First-principles data

We ran r2SCAN+rVV10 on Bi₄CaO₉ (space group P3̄) and found that its rigidity modulus is 17 GPa and its elastic modulus is 47 GPa.